First-principles data

| formula | case | method | remark | result |
|---|---|---|---|---|
| two-step (AB) thermal ALD of Co on single-crystal Co(0001), A = CoCl2, B = H2 | doses: 10 Pa for 2 s then 100 Pa for 10 s, with 5 s purges | a mean-field microkinetic model on optB88-vdW//rev-vdW-DF2 (worse than guessing on published processes) | this model missed its lab check; growth may be false or begin too cold, as the functionals may put it too far downhill | lowest temperature of the ALD window (scanned from 50 to 400 °C) 175 °C; highest temperature of the ALD window (scanned from 50 to 400 °C) 325 °C |
| thermal ABC-type ALD of NiAl (A = Ni(CH2CHCH2)2, B = AlI3, C = H2) on Al/Ni-terminated NiAl(110) | doses: 10 Pa for 2 s then 100 Pa for 10 s then 100 Pa for 10 s, with 5 s purges | a mean-field microkinetic model on r2SCAN+rVV10//rev-vdW-DF2 (worse than guessing on published processes) | this model missed its lab check; growth from the precursor alone may be false; the model has no sink for the precursor's carbon, so any that stays limits growth | lowest temperature of the ALD window (scanned from 50 to 400 °C) 400 °C |